Simulation summary

Formula & Space group & Functional & Remark & Result \\
\hline
In$_8$Bi & No. 139 & DFT (r2SCAN) & - & L* value 95; CIELAB a* (+ red, − green) 0.00; colour coordinate b* 0.00; chroma C* 0.00 \\
Mg$_8$Pt$_2$Ag & No. 44 & DFT (r2SCAN) & - & interband imaginary permittivity ε″ at 3 eV 5.5; interband imaginary permittivity ε″ at 5 eV 2.4 \\
C7H9CuNO7P2 & P-1 & r²SCAN+rVV10 & - & valence-band hole effective mass at an angle of 17° to a 9.9 m₀; hole effective mass at 18° from the normal to the ac plane 20 m₀ \\
Li$_2$Tl$_2$GeTe$_4$ & No. 42 & r²SCAN+rVV10 & - & principal EFG component V$_{zz}$ at the Ge site -0.93 ×10²¹ V/m²; (V$_{xx}$ − V$_{yy}$)/V$_{zz}$ at the Ge site 0.90; absolute value of the nuclear quadrupole coupling constant of germanium 4.39 MHz; highest ν$_{NQR}$(Ge) 0.681 MHz \\
Ba$_2$MgGa$_7$ & No. 115 & DFT (r2SCAN) & - & C11 84.8 GPa; C12 27.8 GPa; C13 35.6 GPa; C33 83.8 GPa; C44 46.0 GPa; C66 39.0 GPa \\
BiAsSe$_3$ & No. 11 & hybrid DFT (HSE06) & - & calculated E$_g$ 0.85 eV \\
BaRh$_3$In$_2$ & No. 191 & DFT (r2SCAN) & - & shear modulus μ 52.5 GPa; Young's modulus of elasticity 135 GPa; ν 0.29; ρ 8.90 g/cm³; bulk modulus B 102 GPa; elastic anisotropy (universal index) 0.20 \\
C$_{11}$H$_{11}$CdN$_3$O$_8$ & No. 2 & r²SCAN+rVV10 & - & principal EFG component V$_{zz}$ at the Cd site -10.1 ×10²¹ V/m²; (V$_{xx}$ − V$_{yy}$)/V$_{zz}$ at the Cd site 0.52 \\
SrCrF6 & R-3 & r²SCAN+U shifted to the HSE06 gap & - & long-wavelength limit of the optical refractive index n$_∞$ 1.54; optical dielectric constant 2.36; RI at 589 nm 1.56; long-wavelength birefringence 0.005; birefringence value (Δn) at λ = 589 nm 0.005; Abbe number 33 \\
Ce$_2$P$_3$N$_7$ & No. 15 & DFT (r2SCAN) & - & calculated E$_g$ 0.76 eV \\
C$_{13}$H$_{14}$CuN$_4$O$_2$S & No. 2 & r²SCAN+rVV10 shifted to the HSE06 gap & - & calculated absorption onset energy minus bandgap 0.24 eV; direct absorption edge (α = 10 μm⁻¹) 2.87 eV; direct-transition absorption coefficient α(589 nm) 0.00 per μm; ideal solar cell efficiency η (thickness L = 0.5 μm, direct absorption) 13.7 % \\
Sc$_2$ZnSi$_2$ & No. 127 & DFT (r2SCAN) & - & unscreened intraband plasma energy 3.00 eV; minimum Drude plasma frequency over polarization directions 2.67 eV; position of the lowest plasmon resonance 16.11 eV; solar absorptivity of the opaque material 47 %; visible light transmittance of a 10 nm film 24 %; hyperbolic bandwidth 0.00 eV \\
Sc$_4$Au$_5$Zn & No. 123 & DFT (r2SCAN) & - & reflectivity at 450 nm 38 %; reflectivity at 550 nm 51 %; reflectivity at 633 nm 51 %; reflectivity at 650 nm 52 % \\
NbVMn & No. 38 & DFT (r2SCAN) & metallic, and in good metals electrons carry most of the heat & Pugh's ratio B/G 1.91; longitudinal sound velocity 5.83 km/s; transverse wave speed c$_T$ 3.24 km/s; v$_m$ 3.60 km/s; Debye temperature 439 K; minimum lattice thermal conductivity 1.1 W/m·K \\
P$_{2}$Pd$_{2}$U & P$\bar{3}$m1 & DFT (r2SCAN) & - & atomic volume 17.8 A^3/atom \\
Ti$_3$Cr$_3$Si$_5$ & No. 12 & DFT (r2SCAN) & - & partial DOS of Ti 3d states at E$_F$ per eV and Ti atom 0.74; partial DOS of Cr 3d states at E$_F$ per eV and Cr atom 0.95; partial DOS of Si 3p states at E$_F$ per eV and Si atom 0.088 \\